{"compound": "Ru_3 on clean Si(100)-p(2×2) with buckled dimers", "system": "lowest-energy isomer located, incl. any surface reaction", "method": "r²SCAN+rVV10", "remark": "this method missed its lab check; an atom lies within the surface; the lowest form lies wholly beneath the top layer; it reacts with the surface, and a lower structure may well be missing", "binding energy per atom against isolated adatoms (positive if bound) [eV]": -0.85, "energy per atom relative to the bulk metal [eV]": 0.04}
{"compound": "4-atom Ru cluster on α-cristobalite SiO2(101) at 4.9 Cl nm⁻²", "system": "most stable structure located, not reacted with the substrate", "method": "DFT-PBEsol", "remark": "the same calculation in r2SCAN+rVV10 missed its lab check; may include a change of the surface itself; rests on an intact structure that is metastable against reacting with the surface", "binding energy per atom against isolated adatoms (positive if bound) [eV]": 2.37, "energy to detach one atom as an isolated adatom [eV]": 4.42, "energy per atom relative to the bulk metal [eV]": 3.86, "binding energy per atom against free atoms (positive if bound) [eV]": 3.91}